When the gas-phase dissociative electron capture by V(tBu)Cl<sub>3</sub> to VCl<sub>3</sub> + the tert-butyl carbanion is calculated with r2SCAN-D4//ωB97X-D3(BJ) (remark: not checked against measurements), the thermodynamic energy threshold E<sub>thr</sub> at 0 K is 1.96 eV.

We ran CCSD(T)//ωB97X-D3(BJ) on the gas-phase dissociative ionization e⁻ + PMe2Ph → PMePh + CH3⁺ + 2 e⁻ (remark: not checked against measurements) and found that its thermodynamic energy threshold E<sub>thr</sub> at 0 K is 12.76 eV.

We ran ωB97M-V//ωB97X-D3(BJ) on the gas-phase ion-pair formation e⁻ + W(CO)5(NMe3) → W(CO)4(NMe3)⁻ + CO⁺ + e⁻ (remark: not checked against measurements) and found that its thermodynamic energy threshold E<sub>thr</sub> at 0 K is 14.71 eV.

When the gas-phase dissociative electron attachment e⁻ + MoCl5(NH2) → MoCl4(NH2)⁻ + Cl is calculated with CCSD(T)//ωB97X-D3(BJ) (remark: not checked against measurements; some of this molecule's thresholds have a large triples correction), the thermodynamic energy threshold E<sub>thr</sub> at 0 K is -2.54 eV.

We ran B2GP-PLYP-D3(BJ)//ωB97X-D3(BJ) on the gas-phase dissociative ionization e⁻ + Hf(NiPr2)(OMe)3 → Hf(NiPr2)(OMe)2⁺ (rearranged) + OCH3 + 2 e⁻ (remark: not checked against measurements) and found that its thermodynamic energy threshold E<sub>thr</sub> at 0 K is 10.43 eV.

When electron-impact dissociative attachment of AsH<sub>2</sub>(NiPr<sub>2</sub>) gas forming AsH(NiPr<sub>2</sub>) and H⁻ is calculated with ωB97M-V//ωB97X-D3(BJ) (remark: not checked against measurements), the thermodynamic energy threshold E<sub>thr</sub> at 0 K is 1.99 eV.

We ran ωB97M-V//ωB97X-D3(BJ) on the gas-phase ion-pair formation e⁻ + V(O)Et3 → V(O)Et2⁻ (rearranged) + C2H5⁺ + e⁻ (remark: not checked against measurements) and found that its thermodynamic energy threshold E<sub>thr</sub> at 0 K is 8.67 eV.

We ran ωB97M-V//ωB97X-D3(BJ) on the gas-phase ion-pair formation e⁻ + Pt(CO)3(py) → Pt(CO)2(py)⁻ (as loosely held pieces) + CO⁺ + e⁻ (py: pyridine) (remark: not checked against measurements) and found that its thermodynamic energy threshold E<sub>thr</sub> at 0 K is 14.22 eV.

We ran ωB97M-V//ωB97X-D3(BJ) on the gas-phase dissociative ionization e⁻ + Y(OEt)3 → Y(OEt)2⁺ + OEt + 2 e⁻ (remark: not checked against measurements; a structure keeps a stray imaginary mode) and found that its thermodynamic energy threshold E<sub>thr</sub> at 0 K is 10.06 eV.

We ran r2SCAN-D4//ωB97X-D3(BJ) on the gas-phase dissociative ionization e⁻ + AlMe2(iPr-amd) → AlMe(iPr-amd) + CH3⁺ + 2 e⁻ (iPr-amd: N,N'-diisopropylacetamidinato) (remark: not checked against measurements) and found that its thermodynamic energy threshold E<sub>thr</sub> at 0 K is 13.53 eV.

We ran B2GP-PLYP-D3(BJ)//ωB97X-D3(BJ) on the gas-phase dissociative electron attachment e⁻ + TaO(OH)(OtBu)2 → Ta(OH)(OtBu)2⁻ + O (remark: not checked against measurements) and found that its thermodynamic energy threshold E<sub>thr</sub> at 0 K is 8.43 eV.

When the gas-phase dissociative ionization e⁻ + Si(NH2)(NMe2) → Si(NH2) + NMe2⁺ (rearranged) + 2 e⁻ is calculated with ωB97M-V//ωB97X-D3(BJ) (remark: not checked against measurements), the thermodynamic energy threshold E<sub>thr</sub> at 0 K is 9.54 eV.

When the gas-phase dissociative electron attachment e⁻ + As(NEt2)2(OH) → As(NEt2)2⁻ + OH is calculated with r2SCAN-D4//ωB97X-D3(BJ) (remark: not checked against measurements), the thermodynamic energy threshold E<sub>thr</sub> at 0 K is 2.67 eV.

When the gas-phase dissociative electron attachment e⁻ + GeMe3(iPr) → GeMe3 + iPr⁻ is calculated with CCSD(T)//ωB97X-D3(BJ) (remark: not checked against measurements), the thermodynamic energy threshold E<sub>thr</sub> at 0 K is 3.48 eV.

We ran CCSD(T)//ωB97X-D3(BJ) on the gas-phase ion-pair formation e⁻ + Ir(acac) → Ir⁺ + acac⁻ + e⁻ (acac: acetylacetonato) (remark: not checked against measurements; some of this molecule's thresholds have a large triples correction; includes a large, rough spin-orbit shift; a ground state's spin is unsure) and found that its thermodynamic energy threshold E<sub>thr</sub> at 0 K is 9.22 eV.

When the gas-phase ion-pair formation e⁻ + TiF2(NMe2)2 → TiF2(NMe2)⁻ + NMe2⁺ (rearranged) + e⁻ is calculated with PBE0-D3(BJ)//ωB97X-D3(BJ) (remark: not checked against measurements; a ground state's spin is unsure), the thermodynamic energy threshold E<sub>thr</sub> at 0 K is 8.42 eV.

When the gas-phase dissociative ionization e⁻ + Hf(NHtBu)(OMe)3 → Hf(NHtBu)(OMe)2⁺ (rearranged) + OCH3 + 2 e⁻ is calculated with r2SCAN-D4//ωB97X-D3(BJ) (remark: not checked against measurements), the thermodynamic energy threshold E<sub>thr</sub> at 0 K is 10.43 eV.

When the gas-phase dissociative electron attachment e⁻ + Ti(tBu)(OMe)3 → Ti(OMe)3 + tBu⁻ is calculated with B2GP-PLYP-D3(BJ)//ωB97X-D3(BJ) (remark: not checked against measurements), the thermodynamic energy threshold E<sub>thr</sub> at 0 K is 2.35 eV.

We ran r2SCAN-D4//ωB97X-D3(BJ) on the gas-phase ion-pair formation e⁻ + Zr(vinyl)(NMe2)3 → Zr(NMe2)3⁺ + C2H3⁻ + e⁻ (remark: not checked against measurements) and found that its thermodynamic energy threshold E<sub>thr</sub> at 0 K is 7.99 eV.

When the gas-phase dissociative ionization e⁻ + MgH(NEt2) → Mg(NEt2) + H⁺ + 2 e⁻ is calculated with PBE0-D3(BJ)//ωB97X-D3(BJ) (remark: not checked against measurements), the thermodynamic energy threshold E<sub>thr</sub> at 0 K is 16.47 eV.

We ran CCSD(T)//ωB97X-D3(BJ) on the gas-phase dissociative electron attachment e⁻ + SbH2(OtBu) → SbH(OtBu) + H⁻ (remark: not checked against measurements) and found that its thermodynamic energy threshold E<sub>thr</sub> at 0 K is 1.99 eV.

We ran PBE0-D3(BJ)//ωB97X-D3(BJ) on the reaction WCl<sub>5</sub>(NiPr<sub>2</sub>)(g) + e⁻ → WCl<sub>5</sub>⁻(g) + NiPr<sub>2</sub>(g) (remark: not checked against measurements) and found that its thermodynamic energy threshold E<sub>thr</sub> at 0 K is -1.47 eV.

We ran CCSD(T)//ωB97X-D3(BJ) on the gas-phase dissociative electron attachment e⁻ + Ir(dmae) → Ir + dmae⁻ (dmae: 2-dimethylaminoethoxo) (remark: not checked against measurements) and found that its thermodynamic energy threshold E<sub>thr</sub> at 0 K is 1.82 eV.

When the gas-phase dissociative ionization e⁻ + Ga(SMe)3 → Ga(SMe)2 + SMe⁺ (rearranged) + 2 e⁻ is calculated with r2SCAN-D4//ωB97X-D3(BJ) (remark: not checked against measurements), the thermodynamic energy threshold E<sub>thr</sub> at 0 K is 11.21 eV.